DFT-PBEsol predicts that KNa$_2$Bi in Pmmn has a minimum optical phonon frequency ω$_{min}$ at the Γ point (imaginary modes negative) of 34.37 cm⁻¹. MACE-MPA-0 (machine-learned potential) gives In2Ga2BAs5 in R3m a minimum optical phonon frequency ω$_{min}$ at the Γ point (imaginary modes negative) of 31.68 cm⁻¹. MACE-MPA-0 (machine-learned potential) gives In$_3$GaTe$_2$S$_2$ in F222 a minimum optical phonon frequency ω$_{min}$ at the Γ point (imaginary modes negative) of -62.05 cm⁻¹. MACE-MPA-0 (machine-learned potential) predicts that MnPt5Sb in P4/mmm has a minimum optical phonon frequency ω$_{min}$ at the Γ point (imaginary modes negative) of 65.40 cm⁻¹.